formula & space group & case & functional & result \\
\hline
Li$_9$Cu$_5$Si$_5$ & I-4 & - & DFT-PBEsol & heat of formation -0.3 eV/atom \\
Ag$_3$AuI$_4$ & P-43m & - & DFT-HSE06 & calculated bandgap 2.0 eV \\
Li$_8$Pb$_5$ & I4/mmm & - & DFT-r2SCAN & current spin polarization (I$_{maj}$ − I$_{min}$)/(I$_{maj}$ + I$_{min}$) 0.0 %; lowest intraband plasma frequency over all polarization directions 1.56 eV; max. eigenvalue of the ω$_p$ tensor 7.89 eV; resistivity × mean free path (ρλ) 14.3 10⁻¹⁶ Ω m²; minimum ρλ over the transport axes 9.9 10⁻¹⁶ Ω m²; resistivity × electron MFP, worst axis 131.1 10⁻¹⁶ Ω m² \\
Sr$_2$BeMoN$_4$ & I-4 & gap: HSE06, wavelength: 589, thickness: 500 & PBE with independent particles and HSE06's gap, at 589 nm & RI at 589 nm 2.68; birefringence value (Δn) at λ = 589 nm 0.168 \\
LiMgIr & P6$_3$/mmc & - & DFT-PBEsol & magnetic moment 0.0 μ_B/atom \\
Sr3Bi4I2 & I4/mmm & - & DFT-r2SCAN & spectral width of the hyperbolic region 1.99 eV; chroma 20; L* value 84; red–green coordinate a* -3; CIELAB yellow-blue coordinate b* 20; minimum ħω_p over polarizations 0.24 eV \\
Hf6Al7 & R-3m & - & PBEsol, quasi-harmonic to first order & α$_L$ (directional mean, 300 K, PBEsol) 8.8 ×10⁻⁶ K⁻¹; PBEsol mean coefficient of linear thermal expansion (CLTE) between 300 and 1000 K 9.4 ×10⁻⁶ K⁻¹; average Grüneisen parameter at 300 K (PBEsol) 1.50; PBEsol thermal pressure coefficient at 300 K 3.19 MPa/K \\
BaTh2P3 & P-3m1 & - & r²SCAN+rVV10 & width of the transparency window above the lowest plasmon 0.42 eV; spectral width of the hyperbolic region 0.00 eV; chroma 1; L* value 63; red–green coordinate a* 1; CIELAB yellow-blue coordinate b* 0.00 \\